Q: What does rev-vdW-DF2 give for SiHBr2 adsorbed on Mo(110) (remark: some starts fell apart, so it may be short-lived)?
A: The nearest surface Mo distance from adsorbate Br is 2.96 Å, the nearest surface Mo distance from adsorbate Si is 2.44 Å, the nearest surface Mo distance from adsorbate H is 1.93 Å, the length of the Br–Si bond in the adsorbed state is 2.32 Å and the length of the Si–H bond in the adsorbed state is 1.66 Å.